DFT results

harmonic transition-state theory on RPBE//rev-vdW-DF2 gives CH3OH* → CH3O* + H* on Ru(0001) precovered with 5.9 C2H5/nm² (periodic surface cell of 1.02 square nanometres) (remark: the reactant is unbound in this method, so this means little) a log10(kf/s⁻¹) at 200 °C of -1.7, a log10(kf/s⁻¹) at 300 °C of 0.6 and a log10(kf/s⁻¹) at 400 °C of 2.2.
HSE06 hybrid DFT gives a Co interstitial (Co_i) in α-alumina (R-3c) (charge +2, spin 3/2, about Ci symmetry, nucleus: Al with 6 O at 1.83 to 2.01 Å, 3.69 Å from the atom with the most spin, mean of 2 alike) (remark: the sign means little, as η is near 1) an e²qQ/h of ²⁷Al of 2.55 MHz and an asymmetry parameter η of 0.90.